Simulation summary

## L12 NiPt3 (space group Pm-3m), -1.2% biaxial strain in the (110) plane
PBE results
crystallographic density Dx: 18.60 g/cm³
average nearest-neighbour interatomic distance: 2.707 Å
distance from platinum to the closest atom in its first coordination shell: 2.707 Å
distance from platinum to the furthest atom in its first coordination sphere: 2.774 Å

## InAlO3 (space group C2/m)
r2SCAN results
calculated band gap: 2.9 eV

## TiTe2, freestanding sheet
MS2 results
calculated band gap: 0.0 eV

## HfGeO4 (space group I41md)
MACE-MPA-0 (machine-learned potential) results
remark: without LO-TO splitting
highest optical phonon frequency at Γ: 798 cm⁻¹